Pt$_2$Se$_3$Te [P3m1, No. 156], neutral selenium antisite on the platinum site (site 3 of 4), 36-atom supercell, referenced to the pure elements by rVV10 → energy of formation 1.44 eV
SnGe7C2 [I-4m2] by LDA → N(E) within ~0.4 eV of E$_F$ 0.232 states/eV per atom